{"compound": "SiC", "space_group": "P3m1", "system": "-1% [1-100] uniaxial strain", "observed": "unstrained SiC (4H, P63mc): band gap = 3.23 eV (300 K)", "method": "HSE06 hybrid DFT", "calculated band gap [eV]": 1.39}